Computed values

B3LYP-D4/C-PCM gives the intermediate for aqueous cleavage of the Si-O bond in the SiH(GeH₃)₂-OH cluster model of SiGe by HF in the presence of H₃O⁺ (3 further explicit waters, etchant at 1 mol/L, its parts already together, associative path; at this point: adduct) a Si–O distance to the leaving group of 2.450 Å, a Si-F bond length (entering group) of 1.706 Å and a ∠(new bond, bond to LG) of 177 deg.
B3LYP-D4/C-PCM predicts that the third transition state in the aqueous cleavage of the Si-O bond of Si(OH)3-OH by H3PO4 (1 further explicit water, etchant at 1 mol/L, associative path; at this point: Si-O breaks) has a Si–O distance to the leaving group of 2.327 Å and an imaginary frequency (absolute value) of 100 cm-1.
B3LYP-D4/C-PCM gives the second transition state in the aqueous cleavage of the Si-O bond of Si(OH)3-OHf(OH)3 (a cluster model of a silicate of Hf) by F⁻ (3 further explicit waters, etchant at 1 mol/L, associative path; at this point: 2 H transfers) a Si–O distance to the leaving group of 1.771 Å and an imaginary frequency (absolute value) of 725 cm-1.
B3LYP-D4/C-PCM predicts that the second transition state in the aqueous cleavage of the Si-O bond of Si(OSiH3)2(OH)-OH (a cluster model of SiO2) by F⁻ with NH4⁺ (3 further explicit waters, etchant at 1 mol/L, its parts already together, associative path; at this point: 2 H transfers) has a Si–O distance to the leaving group of 1.667 Å and an imaginary frequency (absolute value) of 819 cm-1.
B3LYP-D4/C-PCM gives the intermediate in the aqueous cleavage of the Si-O bond of Si(OH)3-OB(OH)3⁻ (a cluster model of borosilicate glass) by HO2⁻ (keeping its O-O bond) (3 further explicit waters, etchant at 1 mol/L, associative path; at this point: adduct) (remark: continuum solvation is poor at so high a charge) a Si–O distance to the leaving group of 1.660 Å.
B3LYP-D4/C-PCM gives the fourth transition state in the aqueous cleavage of the Si-O bond of Si(CF3)(OH)2-OSiH3 (a cluster model of a low-k film or a silane's monolayer) by water (3 further explicit waters, in pure water, associative path; at this point: Si-O breaks) a Si–O distance to the leaving group of 2.305 Å and an imaginary frequency (absolute value) of 129 cm-1.
B3LYP-D4/C-PCM predicts that the first transition state in the aqueous cleavage of the Si-O bond of Si(CF3)(OH)2-OSiH3 (a cluster model of a low-k film or a silane's monolayer) by OH⁻ (3 further explicit waters, etchant at 1 mol/L, associative path; at this point: Si-O forms and 2 H transfers) has a Si–O distance to the leaving group of 1.646 Å, an imaginary frequency (absolute value) of 137 cm-1, a forming Si–O bond distance of 2.229 Å and a bond angle between the attacking and departing groups of 84 deg.
B3LYP-D4/C-PCM gives the third transition state in the aqueous cleavage of the Si-O bond of Si(OH)3-OGe(OH)3 (a cluster model of SiGe's oxide) by H2F3⁻ (3 further explicit waters, etchant at 1 mol/L, associative path; at this point: Si-O breaks and H transfer) a Si–O distance to the leaving group of 2.212 Å and an imaginary frequency (absolute value) of 115 cm-1.
ωB97X-D3(BJ) gives the reactant-side complex (Si(OCH₃)₃(CH₂CH₂CH₃) + SiCl(OSiH₃)₃ → SiCl(OCH₃)₂(CH₂CH₂CH₃) + Si(OCH₃)(OSiH₃)₃, gas phase) (singlet; second reactant: a molecular model of a chloride; surface modeled: silica) a Si-O bond distance (bond that forms during the reaction) of 3.33 Å and a MBO(Si–O) for the bond formed during the reaction of 0.00.
B3LYP-D4/C-PCM gives the second transition state in the aqueous cleavage of the Si-O bond of Si(CH3)(OH)2-OSiH3 (a cluster model of a low-k organosilicate) by F⁻ (no further explicit waters, etchant at 1 mol/L, associative path; at this point: Si-O breaks) a Si–O distance to the leaving group of 2.443 Å and an imaginary frequency (absolute value) of 140 cm-1.